Computed values

Formula & Space group & Theory & Result \\
\hline
LiAlSiS$_{4}$ & Pnma, #62 & DFT (r2SCAN) & rigidity modulus 42 GPa; modulus of elasticity 102 GPa \\
Ag$_{3}$Be$_{8}$Ga$_{2}$AlO$_{14}$ & P$\bar{3}$m1, #164 & DFT (r2SCAN) & rigidity modulus 74 GPa; modulus of elasticity 198 GPa \\
AlIr$_{2}$V$_{3}$O$_{12}$ & Imm2, #44 & r2SCAN+U & rigidity modulus 58 GPa; modulus of elasticity 150 GPa \\
LuB$_{2}$C$_{2}$ & P4/mbm, #127 & DFT (r2SCAN) & rigidity modulus 128 GPa; modulus of elasticity 314 GPa \\
TiGeO4 & Pmn21 & DFT (r2SCAN) & rigidity modulus 132 GPa; modulus of elasticity 335 GPa \\
ScMgAl$_{2}$ & I4/mmm, #139 & r2SCAN+rVV10 & rigidity modulus 53 GPa; modulus of elasticity 129 GPa \\
Ba$_{4}$HgAl$_{6}$O$_{14}$ & I$\bar{4}$2m, #121 & DFT (r2SCAN) & rigidity modulus 42 GPa; modulus of elasticity 108 GPa \\
OsV2S6 & P63/mcm & r2SCAN+rVV10 & rigidity modulus 29 GPa; modulus of elasticity 73 GPa \\
ThBeSi & P6$_{3}$/mmc, #194 & DFT (r2SCAN) & rigidity modulus 94 GPa; modulus of elasticity 222 GPa \\
Ga$_{4}$Sb$_{3}$As & I$\bar{4}$2m, #121 & r2SCAN+rVV10 & rigidity modulus 37 GPa; modulus of elasticity 93 GPa \\
PtSiS & Pbca & r2SCAN+rVV10 & rigidity modulus 84 GPa; modulus of elasticity 213 GPa \\
CaTiTa$_{3}$V$_{2}$Co$_{2}$Ru$_{4}$Sb$_{7}$ & R3m, #160 & DFT (r2SCAN) & rigidity modulus 61 GPa \\